Calculated properties

crystal, space group, system, method, magnetic moment of Sb at the transition state [μB], relaxation volume at the saddle point [Å³], minimum Sb-N distance at the transition state [Å], minimum Sb-Ti distance at the transition state [Å]
Ti2N, "P42/mnm, no. 136", "antimony diffusion by exchange with a vacancy, on Ti's site, paired with a vacancy of Ti", r²SCAN, 0, 6.7, 2.58, 2.64